First-principles data

Ru(CO)2 on CsCl-type RuSi(110) terminated by both Ru and Si by rev-vdW-DF2 => shortest Ru–Si bond length between adsorbate and surface 2.32 angstrom, shortest ruthenium-ruthenium bond from adsorbate to surface 2.80 angstrom, shortest C–Ru bond length between adsorbate and surface 1.93 angstrom, d_max(Ru-C) within the adsorbate 2.17 angstrom, d_max(C-O) within the adsorbate 1.18 angstrom